DFT results

LDA run on TiVGe2Si2 in No. 22 finished: density of electronic states g(E) within roughly 0.2 eV on either side of the Fermi level = 0.355 states/eV per atom
r²SCAN run on Sc3PtAu2 in P4/mmm, on the lattice of Sc3PtNi2 (remark: doubtful) finished: density of electronic states g(E) within roughly 0.2 eV on either side of the Fermi level = 0.661 states/eV per atom